[r2SCAN+rVV10] (101) surface of α-cristobalite SiO2 with 4.9 fluorine atoms per square nanometer, etch step (*O)3SiF + CF4(g) → (*O)2SiF2 + *OCF3 (CF4 breaking the Si-O back bond), A_cell = 1.63 nm²: energy of the highest occupied state of the initial slab, referenced to vacuum = -9.39 eV, E_LUMO − E_vac of the slab before reaction = -2.33 eV, Δμz per cell (TS − initial surface, z pointing out of the surface) = 0.81 e Å
[r2SCAN+rVV10] OH-terminated amorphous HfO2 (6.7 OH nm⁻²), inhibitor layer of hexafluoroacetylacetone (enol) (bound by Hhfac + OH* → C5HO2F6* + H2O), 1.19 nm² slab cell, inhibitor loading 0.8 molecules/nm² (remark: one patch of a glass that a learned potential made): slab E_HOMO (vacuum level = 0) = -5.81 eV, slab CBM vs. vacuum = -3.37 eV
[r2SCAN+rVV10] clean Si(111)-2×2 with adatoms, reaction SiH3Cl(g) → SiH3* + Cl* (dissociative adsorption; SiH3 goes to the Si rest atom and Cl to the Si adatom) at an adatom and the nearest rest atom (bare Si and bare Si), 1.54 nm² cell (remark: its k-points omit Γ, so the gap may be too wide): energy of the slab's highest occupied state with respect to vacuum prior to reaction = -5.12 eV, vacuum-referenced LUMO level of the slab prior to the reaction = -4.34 eV
[r2SCAN+rVV10] Ge(100)-(2×1):H with one H per dimer atom, inhibitor layer of (dimethylamino)trimethylsilane (bound by SiMe3(NMe2) + H* → SiC3H9* + C2H7N), 1.28 nm² slab cell, inhibitor loading 0.8 molecules/nm² (remark: this layer may not form): slab E_HOMO (vacuum level = 0) = -4.60 eV, slab CBM vs. vacuum = -3.22 eV
[r2SCAN+rVV10] amorphous Si3N4 slab bearing 4.3 NH2 and 4.3 NH per square nanometer of surface, etch step (*N)2SiF2 + HF(g) + NH3(g) → (*N)SiF3 + *NH + NH3(g) (HF breaking the Si-N back bond, with NH3 as the proton's relay; once the site has reacted with 1 HF), cleavage of the 1.75 Å bond of the Si initially coordinated by F at 1.59 and 1.61 Å and N at 1.73 and 1.75 Å, cell area 1.16 nm² (remark: one patch of a glass that a learned potential made; one site of one small amorphous model; the surface is metastable, as it has a lower form): energy of the highest occupied state of the initial slab, referenced to vacuum = -4.89 eV, E_LUMO − E_vac of the slab before reaction = -0.87 eV
[r2SCAN+rVV10] pristine monoclinic ZrO2(-111) slab after swapping 6.8 O atoms per nm² for 2 F atoms each, 1.33 nm² slab cell: vacuum-referenced valence-band maximum (VBM) of the slab = -9.05 eV, LUMO level of the slab relative to vacuum = -4.93 eV
[HSE06//r2SCAN+rVV10] HF-dosed fluorinated α-Al2O3(0001), 15.3 bridging F/nm² before dosing and 0.7 HF/nm² adsorbed, 1.37 nm² slab cell: vacuum-referenced valence-band maximum (VBM) of the slab = -10.64 eV, LUMO level of the slab relative to vacuum = -1.93 eV
[r2SCAN+rVV10] 4H-SiC(0001) surface with each topmost Si atom capped by one OH, etch step (*C)3Si(OH) + HF(g) + H2O(g) → (*C)2SiF(OH) + *CH + H2O(g) (HF breaking the Si-C back bond, with H2O as the proton's relay), A_cell = 0.98 nm² (remark: on the hexagonally stacked one of this polytype's two terraces): energy of the highest occupied state of the initial slab, referenced to vacuum = -5.79 eV, E_LUMO − E_vac of the slab before reaction = -3.01 eV, E_HOMO − E_vac of the slab (after the step, any gaseous product desorbed) = -6.00 eV, E_LUMO of the reacted slab (E_vac = 0, any gas product removed) = -3.27 eV
[HSE06-D3(BJ)//r2SCAN+rVV10] clean (100) surface of Si0.5Ge0.5 with p(2×2) ordering of buckled dimers, in-plane cell area 1.22 nm² (remark: one random arrangement of the alloy): slab E_HOMO (vacuum level = 0) = -5.44 eV, slab CBM vs. vacuum = -4.52 eV